1. ordered Hg0.4Zn0.6Se0.8Te0.2 in R3m, at 2 GPa: r²SCAN (remark: without LO-TO splitting) highest Γ-point phonon frequency 240 cm^-1